DFT results

GGA-PBEsol run on Mg-Rh-In compound Mg₂Rh₃In (Cmmm, no. 65) finished: ΘD (elastic) = 394.7 K